DFT results

Within rev-vdW-DF2//r2SCAN+rVV10, the reaction Zr(NMe2)4 → Zr(NMe2)3* + NMe2* (Zr(NMe2)4 = tetrakis(dimethylamido)zirconium) at a full inhibitor layer of butanethiol (bound by BuSH → C4H9S* + ½ H2; 6.1 per nm²), less one molecule per cell, on bare Cu(111) (1.48 nm² cell) (remark: not checked against measurements; a product has no bond to the surface, and might desorb; a surface atom is drawn up, over an unknown barrier) is found to have a reaction energy (from the separated reactants to the adsorbed products) of 2.13 eV.
Within r2SCAN+rVV10, the reaction O-[C4H12NSi]* + Ti(NMe2)4 → O-Ti(NMe2)3* + [C4H12NSi]NMe2 (Ti(NMe2)4 = tetrakis(dimethylamido)titanium) at a full inhibitor layer of bis(dimethylamino)dimethylsilane (bound by SiMe2(NMe2)2 + H* → SiC4H12N* + C2H7N; 2.1 per nm²) on amorphous SiO$_{2}$ with 4.1×10¹⁴ OH/cm² (surface cell area 1.45 nm²) (remark: an unconfirmed saddle; one patch of a glass that a learned potential made; the slab has a lower form) is found to have a Bader charge of the reacting O atom at the transition state of -1.68 e, a Bader charge of the reacting Si atom at the transition state of 3.04 e, a Bader charge of the reacting Ti atom at the transition state of 2.06 e and a Bader charge of the reacting N atom at the transition state of -1.22 e.
Within r2SCAN ΔSCF on r2SCAN+rVV10 geometries, a Cl atom (in Cl2Si; bonded to Si, and to Co of the surface) of reacted Si2Cl6 (split into Cl3Si2 (on Co) and 3 × Cl (on Co)) on clean Co(0001) surface (surface concentration Γ = 1.19 nm⁻²) (remark: not checked against measurements; other products may be lower) is found to have a core-level Cl 2p3/2 binding-energy shift (relative to Cl bonded to Si in gaseous Si2Cl6, after adding the adsorbate-free surface's work function) of -2.53 eV, an initial-state part of the Cl 2p3/2 shift (relative to Cl bonded to Si in gaseous Si2Cl6, after adding the adsorbate-free surface's work function) of 0.10 eV and a final-state (screening) part of the Cl 2p3/2 shift (relative to Cl bonded to Si in gaseous Si2Cl6, after adding the adsorbate-free surface's work function) of -2.63 eV.
the reaction C2H4* → 2 CH2* on Mo(111) was studied in RPBE//rev-vdW-DF2 (remark: not checked against measurements), where its reaction energy (each species adsorbed separately) equals 0.18 eV.